DFT results

wurtzite InN (P63mc), H on N's site, charge +2 by PBEsol (remark: the host's gap nearly or wholly closes in this functional; rough, as an atom is too loosely held to be harmonic) => stretching force constant between H and In (the 3 nearest In) -0.7 eV/Å², stretching force constant between H and In (the 4th nearest In) -0.8 eV/Å²